Calculated properties

- Y2BiSb (I41/amd): r2SCAN+rVV10 ratio of absorption cross-section to particle volume for a small sphere suspended in water at wavelengths of 400 to 700 nm 12 μm²/μm³, ratio of absorption cross-section to particle volume for a small sphere suspended in water at wavelengths of 700 to 1350 nm 4.2 μm²/μm³
- LaAg3Ga2 (C2/m, No. 12): DFT-r2SCAN unscreened plasma frequency 3.90 eV, rms Fermi velocity ⟨v_F²⟩^(1/2) 4.70 ×10⁵ m/s, figure of merit ρ_0λ 16.3 ×10⁻¹⁶ Ω m², minimum plasma frequency 3.26 eV, max. plasma freq. 4.58 eV, ρλ product along the best axis 11.7 ×10⁻¹⁶ Ω m²